Computed values

| Formula | Symmetry | System | Theory | Remark | Result |
|---|---|---|---|---|---|
| 2H-WSe2 | - | Ta atom occupying a W lattice site complexed with an O atom occupying a Se lattice site, 2H polytype, at the measured lattice, charge -1, Cs symmetry, local vibrational mode: the 2nd highest of 4 | r2SCAN | - | harmonic vibrational frequency 488 cm^-1; ¹⁸O-labelled mode wavenumber in the harmonic approximation (label replacing the ¹⁶O of the defect) 462 cm^-1 |
| rock salt GaN with Li on 4.17% of the cation sites and Si on 8.33% of the cation sites | - | stress-free, one quasi-random Ga42Si4Li2N48 cell | r2SCAN+rVV10 | the same calculation in HSE06 missed its lab check | theoretical bandgap (counting any defect levels) 1.22 eV |
| clean Cu2O(111) surface | - | C atom (bonded to H, 2 C and Hf; one of 5 alike) of intact adsorbed HfCp(NMe2)3, θ = 0.81 nm⁻² | HSE06 ΔSCF on r2SCAN+rVV10 geometries | its lab check passed, but had no case like this; another termination may be more stable; the surface is metastable, as it has a lower form; partly dissociated, with a bond stretched by over 18%; less sure, as electrons probably drifted into a level that the hole pulls down | BE(C 1s) relative to E_vac of the surface prior to adsorption (single-line experimental calibration) 290.34 eV |
| Cu | Fm-3m | Ir-H pair (Ir on Cu's site and interstitial H), 108-site supercell, 4.00 Å apart, sharing 1 host neighbour, H beside 6 Cu | RPBE on rescaled r2SCAN geometries | not checked against measurements | binding energy Eb (positive values indicate an attractive interaction) 0.037 eV |
| bare Pt(111) slab | - | C atom (bonded to 3 H and C; C-C 1.51 Å) of intact adsorbed acetylacetone (enol), θ = 0.94 nm⁻² | PBEsol ΔSCF on r2SCAN+rVV10 geometries | not checked against measurements | core-level C 1s binding-energy shift (relative to C bonded to 3 H and C in gaseous Hacac, 1.50 Å from its heavy neighbour, after adding the adsorbate-free surface's work function) -1.02 eV |
| bare Mo(110) slab | - | surface Mo atom (bonded to 10 Mo, and to Al of the adsorbate; 0.1 Å below the adsorbate-free surface's top heavy atom) beside intact adsorbed AlMeCl2, θ = 0.89 nm⁻² | r2SCAN+rVV10 | at best metastable, as a reacted form is lower | smallest bonded Mo–Mo distance 2.61 Å; maximum Mo–Mo bond length 3.21 Å; interatomic distance of the Mo-Al bond (substrate to adsorbate) 2.63 Å |
| bare GaAs(110) | - | etch step *AsH + HF(g) → F (on 1 Ga) + *AsH-H (HF splitting its H-F bond; once the site has reacted with 1 HF), 1.35 nm² cell | r2SCAN+rVV10 | - | out-of-plane dipole change per cell at the transition state (relative to the surface before reaction, positive outwards) -0.13 e Å; change in the slab's outward dipole per simulation cell from the unreacted surface to the products before desorption -0.19 e Å |
| interstitial Ta in a-SiN:H with 20 at.% H | - | averaged over the lowest-energy site in each cell | DD-PBE0 on r2SCAN geometries | not checked against measurements; the glass is a bond-switching model | trap level Et − Ev (2+/+) 1.80 eV; trap level Et − Ev (+/0) 3.30 eV |